When Pb at the Ga position (site 3 of 3) in Ga3AlAs2Sb2 (space group Pm, monoclinic) (substituted fraction x = 1/12) is calculated with LDA (remark: doubtful: it includes the strain energy of another functional's geometry), the energy of substitution is 1.36 eV.
When Si at the P position in copper selenophosphate (Cu3PSe4) (space group Pmn2_1, orthorhombic) (substituted fraction x = 1/4) is calculated with PBEsol, the energy of substitution is -1.17 eV.
When S at the Se position (6-fold site) in ScAgSe2 (space group R3m, rhombohedral) (substituted fraction x = 1/14) is calculated with BEEF-vdW (remark: doubtful: it includes the strain energy of another functional's geometry), the energy of substitution is -0.33 eV.
When Ge at the Sn position in Ba2ZnSn (space group P2_1/m, monoclinic) (substituted fraction x = 1/8) is calculated with vdW-DF-cx (remark: doubtful: it includes the strain energy of another functional's geometry), the energy of substitution is 0.20 eV.
We ran PBEsol on Tl substituting for In in Ir3InB (space group R-3m) (1 in 7) and found that its energy of substitution is 1.35 eV.
When Cd substituting for Ca in BaCaFe2O6 (space group P4/mmm) (1 in 4) is calculated with r2SCAN, the energy of substitution is 5.00 eV.
We ran LDA on In at the Al position in chalcopyrite copper aluminum selenide (space group I-42d, tetragonal) (substituted fraction x = 1/8) (remark: doubtful: it includes the strain energy of another functional's geometry) and found that its energy of substitution is 0.98 eV.
When K at the Ta position in ditantalum silicide (Ta2Si) (space group I4/mcm, tetragonal) (substituted fraction x = 1/16) is calculated with PET-OMat-S (machine-learned potential), the energy of substitution is 6.28 eV.
When Pd at the Cu position in Au2CuIn2Sn (space group P-4m2, tetragonal) (substituted fraction x = 1/4) is calculated with r2SCAN, the energy of substitution is -0.62 eV.
We ran r²SCAN+rVV10 on Co at the Ir position (site 1 of 3) in Ca2Ir4InGe3 (space group C222, orthorhombic) (substituted fraction x = 1/12) and found that its energy of substitution is 0.99 eV.
We ran PBEsol on Sn at the Sb position (site 3 of 3) in ordered InAs0.5Sb0.5 (space group Pm, monoclinic) (substituted fraction x = 1/6) and found that its energy of substitution is 0.68 eV.
We ran r2SCAN on Re at the Zn position in LiNbO3-type zinc tin trioxide (substituted fraction x = 1/8) (remark: doubtful) and found that its energy of substitution is 3.99 eV.
We ran r2SCAN on Zn at the Mg position in Li2MgCl4 (space group Cmmm, orthorhombic) (substituted fraction x = 1/4) and found that its energy of substitution is 2.48 eV.
When Zn at the Pd position (site 2 of 2) in VPd3Au12 (space group P4/mmm, tetragonal) (substituted fraction x = 1/6) is calculated with MACE-MPA-0 (machine-learned potential), the energy of substitution is -0.21 eV.
We ran PBEsol on Bi at the Sb position in Sc4CSb2 (space group I4/mmm, tetragonal) (substituted fraction x = 1/10) and found that its energy of substitution is 0.52 eV.
We ran LDA on C at the N position in Ca3N (space group P6_3/mcm, hexagonal) (substituted fraction x = 1/6) (remark: doubtful: it includes the strain energy of another functional's geometry) and found that its energy of substitution is 4.02 eV.
We ran r²SCAN+D3(BJ) on Hf substituting for Ca in SrCaAg3 (space group Cmcm) (1 in 6) (remark: doubtful: it includes the strain energy of another functional's geometry) and found that its energy of substitution is 1.54 eV.
When Li at the Cu position in ZrCuGaGe (space group P4/nmm, tetragonal) (substituted fraction x = 1/8) is calculated with PBEsol, the energy of substitution is -0.06 eV.
We ran HSE06+D3(BJ) on Ge substituting for Sb in CaCu2Sb2O4Se2 (space group C2/m) (1 in 8) and found that its energy of substitution is 0.38 eV.
When In substituting for Al in Ca2PdAl3 (space group R-3m) (1 in 12) is calculated with AM05 (remark: doubtful: it includes the strain energy of another functional's geometry), the energy of substitution is 0.04 eV.
We ran optPBE-vdW on Y substituting for Mg in Mg2C3 (space group Pnnm) (1 in 16) and found that its energy of substitution is 0.10 eV.
When Hf at the Ti position in TiClI2 (space group Ama2, orthorhombic) (substituted fraction x = 1/8) is calculated with r²SCAN+rVV10 (remark: doubtful: the cells may differ in a second way, such as a distortion that only some of them made, so their differences needn't come from the stated change), the energy of substitution is -1.03 eV.
We ran r2SCAN on W at the As position in trisilver arsenate (Ag3AsO4) (space group P-43n, cubic) (substituted fraction x = 1/4) (remark: doubtful) and found that its energy of substitution is -2.62 eV.
We ran HSE06 on In substituting for Au in HfZr2PtAu2Al3 (space group Amm2) (1 in 8) and found that its energy of substitution is 1.15 eV.